Task: estimate the r2SCAN+rVV10 result for Ba2Cu2Se2S (C2/m).
Answer: computed minimum vertical gap between the valence and conduction bands 1.25 eV

Task: estimate the r²SCAN result for Y6C2PTe3 (C2/m).
Answer: formation energy -1.33 eV atom⁻¹

Q: What does r2SCAN+U give for plutonium titanium fluoride (PuTiF6) (P-1)?
A: The local magnetic moment on Pu is 4.40 μ_B and the local magnetic moment on Ti is 0.72 μ_B.

Task: estimate the r2SCAN+rVV10 result for sodium barium oxide (NaBa2O) (Cmme).
Answer: unscreened intraband plasma energy 2.41 eV, minimum unscreened ħω_p over polarizations 2.11 eV, lowest plasmon energy 3.09 eV, width of the transparent region above the plasmon frequency 0.76 eV, Q_LSP (−ε′/ε″) at 633 nm 1.4 and solar absorptance α_s (opaque) 46 %